Computed values

Ti8CN3 (space group C2/m), (20-1) surface
functional: RPBE
N adsorption energy (RPBE): -2.28 eV

perovskite InCrO3
functional: DFT-HSE06
calculated bandgap energy: 3.08 eV

Cs15TlTa8I48 (space group Cm)
functional: r²SCAN+rVV10
calculated bandgap energy: 0.22 eV

(001)-oriented TiMoN2 surface (space group Pmmn)
functional: DFT-r2SCAN
remark: on (001), next to Mo
dissociation barrier of adsorbed H2O (r2SCAN): 0.58 eV
r2SCAN dissociative adsorption energy of H2O (adjacent fragments): -1.86 eV
E_TS for H2O dissociation in r2SCAN: -0.183 eV

WCo (space group P63/mmc)
functional: DFT-r2SCAN
remark: the magnetic order is undecided
maximum local magnetic moment: 0.73 μB
saturation magnetisation μ_0M_s: 0.00 T
magnitude of the spin polarization at the Fermi level: 0.00 %
E(lowest non-FM order) − E(FM): -1 meV per magnetic atom

RbCdBr3 (space group Pnma), (012) surface
functional: r²SCAN+rVV10
surface energy γ: 0.31 J/m²

LaCuS3 (space group P21)
functional: DFT-r2SCAN
formation energy per atom: -1.30 eV/atom

(001)-oriented CaMn2P2 surface (space group I4/mmm)
functional: DFT-r2SCAN
remark: may be polar
surface energy γ: 1.22 J/m²

AuCd8In15Ge8As32 (space group I-4)
functional: r²SCAN+rVV10
net spin moment: 0.00 Bohr magnetons per atom

Cu5GeO4 (space group P21/c)
functional: DFT-HSE06
net spin moment: 0.00 Bohr magnetons per atom

LaY3Sc4O12 (space group Pm)
functional: DFT-r2SCAN
formation energy per atom: -3.84 eV/atom

Sc5In2Pb2 (space group Cmce)
functional: DFT-r2SCAN
net spin moment: 0.00 Bohr magnetons per atom

(310)-oriented La5RuTe4 surface (space group I4/m)
functional: r²SCAN+rVV10
surface energy γ: 0.60 J/m²

Sc6N5 (space group C2/m)
functional: DFT-r2SCAN
average volume per atom: 12.6 Å³ per atom

CdZn3S4 (space group I-42m)
functional: r²SCAN+rVV10
net spin moment: 0.00 Bohr magnetons per atom

(10-14)-oriented LaNi2Si surface (space group R-3m)
functional: RPBE
energy of adsorption of CO (GGA-RPBE): -1.56 eV

wurtzite magnesium sulfide (space group P63mc)
functional: r²SCAN+rVV10
minimum CB to CB+1 separation ΔE_min around the CBM: 1.20 eV
electron effective mass in the lightest direction: 0.28 m₀
heaviest principal electron mass: 0.29 m₀
energy separation between the CBM and the opposite-spin conduction band edge: 0.00 eV
CB to CB+1 separation ΔE at the CBM k-point: 1.28 eV
smallest separation ΔE_min to the next band for near-edge hole states: 0.03 eV

HfAsSe (space group Immm)
functional: r²SCAN+rVV10
bulk modulus B: 110 GPa

Ag2CdSnSe3S (space group Cm), (010) surface
functional: DFT-r2SCAN
surface energy γ: 0.40 J/m²

Ba12La8Ti7SnNb8O60 (space group P3m1)
functional: DFT-r2SCAN
mass per unit volume: 6.30 g cm⁻³
energy relative to the most stable decomposition products: 32 meV per atom
energy of cohesion: 6.60 eV/atom

Nb4O5 (space group P42/nmc), (201) surface
functional: DFT-r2SCAN
F adsorption energy (r2SCAN): -2.279 eV

ZrPdSb (space group Pnma), compare: mixture
functional: PBEsol against the same mixture relaxed again
PBEsol decomposition energy ΔE_decomp (compound minus competing-phase mixture): -19 meV per atom

CdIn2SiAs4 (space group I-42m)
functional: HSE06+D3
average volume per atom: 25.1 Å³ per atom

ScGa7N8 (space group Cm), point defect As_i
functional: r²SCAN, against HSE06's band edges
donor depth below E_c: 1.49 eV
acceptor transition level relative to the valence band maximum: 2.53 eV
energy separation between the deepest defect level and the nearest band edge: 1.57 eV